Formula  Space group  Method  Result
KTlS  P3m1, no. 156  DFT-r2SCAN  ρ_calc 4.761 g/cc; mean NN distance 2.928 angstrom; cell length a 4.255 angstrom; unit-cell edge length c 6.130 angstrom; mean distance between the potassium site and the 3 closest atoms 3.066 angstrom
RbLi2As  R-3m  DFT-r2SCAN  ρ_calc 2.852 g/cc; mean NN distance 2.749 angstrom; cell length a 4.451 angstrom; unit-cell edge length c 17.74 angstrom; mean distance between the rubidium site and the 2 closest atoms 3.239 angstrom
Cd₂Zn₄TeSSe₄  P1, no. 1  DFT-PBEsol  ρ_calc 5.448 g/cc; mean NN distance 2.443 angstrom; cell length a 7.104 angstrom; lattice constant b 7.112 angstrom; unit-cell edge length c 7.117 angstrom; mean bond length at the S site for 4-fold coordination 2.404 angstrom
Sc₂Y  I4/mmm, no. 139  DFT-PBEsol  ρ_calc 3.824 g/cc; mean NN distance 3.249 angstrom; cell length a 3.336 angstrom; unit-cell edge length c 13.95 angstrom; mean distance between the scandium site and the 12 closest atoms 3.303 angstrom
ZrNb2W  P4/mmm  DFT-PBEsol  ρ_calc 10.63 g/cc; mean NN distance 2.816 angstrom; cell length a 3.239 angstrom; unit-cell edge length c 6.864 angstrom; mean distance between the niobium site and the 13 closest atoms 2.998 angstrom
Al3VO4Cl4  Fmm2  r²SCAN+D3(BJ)  ρ_calc 3.086 g/cc; mean NN distance 2.017 angstrom; cell length a 6.368 angstrom; lattice constant b 7.293 angstrom; unit-cell edge length c 15.65 angstrom; mean distance between the aluminum site and the 4 closest atoms 1.915 angstrom
TiRuRhGe  F4̄3m, no. 216  DFT-PBEsol  ρ_calc 9.760 g/cc; mean NN distance 2.617 angstrom; cell length a 6.044 angstrom; mean distance between the titanium site and the 8 closest atoms 2.617 angstrom
W₂Ru₃PtNi₂  Fmmm, no. 69  DFT-r2SCAN  ρ_calc 15.11 g/cc; mean NN distance 2.637 angstrom; cell length a 7.337 angstrom; lattice constant b 7.580 angstrom; unit-cell edge length c 7.774 angstrom; mean bond length at the Ru site for 12-fold coordination 2.675 angstrom
HfTiRuZn  I4/mmm, no. 139  DFT-r2SCAN  ρ_calc 10.10 g/cc; mean NN distance 2.742 angstrom; cell length a 4.470 angstrom; unit-cell edge length c 12.94 angstrom; mean distance between the titanium site and the 14 closest atoms 2.940 angstrom
Ga₅AlSb₄As₂  P3m1, no. 156  DFT-r2SCAN  ρ_calc 5.133 g/cc; mean NN distance 2.547 angstrom; cell length a 4.251 angstrom; unit-cell edge length c 20.93 angstrom; mean distance between the antimony site and the 4 closest atoms 2.659 angstrom
BaEu₄Y  P4/mmm, no. 123  DFT-PBEsol  ρ_calc 5.940 g/cc; mean NN distance 3.664 angstrom; cell length a 3.827 angstrom; unit-cell edge length c 15.92 angstrom; mean distance between the yttrium site and the 12 closest atoms 3.667 angstrom
Al5As2P3  R3m  DFT-r2SCAN  ρ_calc 2.923 g/cc; mean NN distance 2.392 angstrom; cell length a 3.930 angstrom; unit-cell edge length c 48.13 angstrom; mean distance between the phosphorus site and the 4 closest atoms 2.389 angstrom
Ta₄C  I4₁/amd, no. 141  DFT-r2SCAN  ρ_calc 15.65 g/cc; mean NN distance 2.201 angstrom; cell length a 7.167 angstrom; unit-cell edge length c 6.079 angstrom; Ta-site bond distance averaged over the first neighbor shell 2.201 angstrom
Ti₆Zn₄AlCd  C2/m, no. 12  DFT-PBEsol  ρ_calc 6.147 g/cc; mean NN distance 2.764 angstrom; cell length a 7.951 angstrom; lattice constant b 7.866 angstrom; unit-cell edge length c 6.280 angstrom; β (conventional cell) 108.8 deg
MoZrTa2Si2  Fmm2  DFT-r2SCAN  ρ_calc 10.24 g/cc; mean NN distance 2.611 angstrom; cell length a 5.089 angstrom; lattice constant b 8.814 angstrom; unit-cell edge length c 8.748 angstrom; mean distance between the molybdenum site and the 15 closest atoms 3.036 angstrom
TaPtSi  P63mc  DFT-r2SCAN  ρ_calc 14.53 g/cc; mean NN distance 2.575 angstrom; cell length a 4.250 angstrom; unit-cell edge length c 5.903 angstrom; mean distance between the tantalum site and the 14 closest atoms 2.880 angstrom